DFT results

Cu [Fm-3m, no. 225], Rh_Cu + H_i defect complex, 108-site supercell, 4.00 Å apart, sharing 1 host neighbour, H beside 6 Cu by DFT (r2SCAN) => shortest H-Cu distance 1.81 Å